We ran r2SCAN meta-GGA on orthorhombic Cu1 Ti5 [Cmmm, orthorhombic] and found that its formation energy is 0.03 eV/atom.
When tetragonal F4 O3 Se1 Y4 [I4mm, tetragonal] is calculated with GGA-PBEsol, the formation energy is -3.38 eV/atom.
When rhombohedral Hg1 Mg4 Se2 Te3 [R3m, rhombohedral] is calculated with TPSS (remark: doubtful: it includes the strain energy of another functional's geometry), the formation energy is -0.88 eV/atom.
When trigonal Al3 Co2 [P3̄m1, trigonal] is calculated with AM05, the formation energy is -0.43 eV/atom.
When rhombohedral Cd1 Pb2 Sn1 Te4 [R3m, rhombohedral] is calculated with DFT-LDA, the formation energy is -0.31 eV/atom.
We ran r2SCAN meta-GGA on BeCd3SeTe3 [R3m] and found that its formation energy is -0.47 eV/atom.
We ran DFT-LDA on monoclinic Bi2 P1 S3 Sc6 [C2/m, monoclinic] and found that its formation energy is -1.59 eV/atom.
We ran HSE06 hybrid DFT on CdMgTe2 [Pmm2] and found that its formation energy is -0.82 eV/atom.